Calculated properties

Q: What does RPBE//rev-vdW-DF2 give for the reaction SiH$_{3}$Cl* → SiH$_{3}$* + Cl* on Ni-terminated δ-Ni$_{2}$Si(100) (axes b < a < c) precovered with 2.9 PF$_{3}$ per nm² (1.05 nm² cell) (remark: the barrier may be too high, as the path starts above the reactants' lowest state; the layer rearranges into a higher form than its reference, and a lower one may exist)?
A: The transition-state energy referenced to the vapor-phase reactant is 0.11 eV and the ΔE$_{TS}$ relative to the clean surface (gas-phase reference for both) is 0.51 eV.

Q: What does r²SCAN+rVV10//rev-vdW-DF2 give for the surface reaction CH$_{3}$OH_ads → CH$_{3}$O_ads + H_ads on Mo(110) with 6.2 × 10¹⁴ cm⁻² of preadsorbed I (1.12 nm² cell) (remark: the same calculation in rev-vdW-DF2 missed its lab check on clean surfaces' barriers; any barrier to entering the layer is left out)?
A: The transition-state energy referenced to the vapor-phase reactant is -0.22 eV.

Task: estimate the optB88-vdW//rev-vdW-DF2 result for the reaction Ir(EtCp)(chd)* → Ir(EtCp)* + chd* on Ir(111) precovered with 7.4 O per nm² (1.61 nm² cell, chd: 1,3-cyclohexadiene) (remark: the same calculation in rev-vdW-DF2 missed its lab check on clean surfaces' barriers; any barrier to entering the layer is left out; DFT didn't follow the whole path).
Answer: transition-state energy referenced to the vapor-phase reactant -0.30 eV

Task: estimate the optB88-vdW//rev-vdW-DF2 result for the decomposition HCOOH* → HCO* + OH* at 1.3 (Cp) nm⁻² precoverage on Ru(0001) (1.59 nm² cell) (remark: the same calculation in rev-vdW-DF2 missed its lab check on clean surfaces' barriers; any barrier to entering the layer is left out).
Answer: transition-state energy referenced to the vapor-phase reactant -0.67 eV

Q: What does rev-vdW-DF2 give for the reaction ScCp3* → ScCp2* + (Cp)* on Al/Sc-terminated Al3Sc(111) precovered with 6.9 CH3 per nm² (2.03 nm² cell) (remark: this method missed its lab check on clean surfaces' barriers; the surface itself rearranges; the layer rearranges into a higher form than its reference, and a lower one may exist; any barrier to entering the layer is left out; only an estimate, as no saddle converged)?
A: The transition-state energy referenced to the vapor-phase reactant is 0.14 eV.

Q: What does optB88-vdW//rev-vdW-DF2 give for the surface reaction HCOOH(ads) → HCOO(ads) + H(ads) on Rh(211) precovered with 1.7 ethylcyclopentadienyl groups per nm² (1.78 nm² cell) (remark: the same calculation in rev-vdW-DF2 missed its lab check on clean surfaces' barriers; any barrier to entering the layer is left out)?
A: The transition-state energy referenced to the vapor-phase reactant is -0.80 eV.

Task: estimate the rev-vdW-DF2 result for the dissociation of adsorbed SiH$_{2}$Cl$_{2}$ into adsorbed SiHCl$_{2}$ and H on O-covered, Si-terminated tetragonal WSi$_{2}$(112) (14.5 O nm⁻²) (1.24 nm² cell) (remark: this method missed its lab check on clean surfaces' barriers; the layer has a lower arrangement that the search missed; the barrier may be too high, as the path starts above the reactants' lowest state; the surface itself rearranges; the layer rearranges into a higher form than its reference, and a lower one may exist; may include a further rebuilding of the surface).
Answer: transition-state energy referenced to the vapor-phase reactant 2.15 eV and ΔE$_{TS}$ relative to the clean surface (gas-phase reference for both) 2.28 eV

Q: What does r²SCAN+rVV10//rev-vdW-DF2 give for the reaction Co(CO)3(NO)* → Co(CO)2(NO)* + CO* on Si-terminated CoSi2(111) precovered with 2.7 N(CH3)2 per nm² (1.12 nm² cell) (remark: the same calculation in rev-vdW-DF2 missed its lab check on clean surfaces' barriers; any barrier to entering the layer is left out; DFT didn't follow the whole path)?
A: The transition-state energy referenced to the vapor-phase reactant is -0.32 eV.

Task: estimate the rev-vdW-DF2 result for NbBr$_{5}$* → NbBr$_{4}$* + Br* on H-precovered, Si-terminated NbSi$_{2}$(10$\bar{1}$2) (9.8 H/nm²) (1.53 nm² cell) (remark: this method missed its lab check on clean surfaces' barriers; the surface itself rearranges; the layer rearranges into a higher form than its reference, and a lower one may exist).
Answer: transition-state energy referenced to the vapor-phase reactant -1.40 eV and ΔE$_{TS}$ relative to the clean surface (gas-phase reference for both) 1.36 eV

Q: What does r²SCAN+rVV10//rev-vdW-DF2 give for SiH$_{3}$CH$_{3}$* ⟶ CH$_{3}$* + SiH$_{3}$* on Co/Si-terminated CoSi(100) with an Cl areal density of 8.5 atoms per nm² (1.17 nm² cell) (remark: the same calculation in rev-vdW-DF2 missed its lab check on clean surfaces' barriers; the saddle has no imaginary mode on a rigid slab; the layer rearranges into a higher form than its reference, and a lower one may exist; the slab's lower magnetic state isn't used)?
A: The transition-state energy referenced to the vapor-phase reactant is 2.38 eV.

Q: What does rev-vdW-DF2 give for the reaction SiH4* → SiH3* + H* on Ru/Si-terminated CsCl-type RuSi(110) precovered with 8.2 Cl per nm² (0.97 nm² cell) (remark: this method missed its lab check on clean surfaces' barriers; the layer has a lower arrangement that the search missed; the surface itself rearranges; the layer rearranges into a higher form than its reference, and a lower one may exist; the search may have missed a lower arrangement of the layer; any barrier to entering the layer is left out)?
A: The transition-state energy referenced to the vapor-phase reactant is -0.33 eV.

Q: What does rev-vdW-DF2 give for the Si$_{2}$Cl$_{6}$* → SiCl$_{2}$SiCl$_{3}$* + Cl* elementary reaction on Si-terminated ZrSi$_{2}$ ((021) facet, axes c < a < b) (remark: this method missed its lab check; DFT didn't follow the whole path)?
A: The transition-state energy referenced to the vapor-phase reactant is -0.33 eV.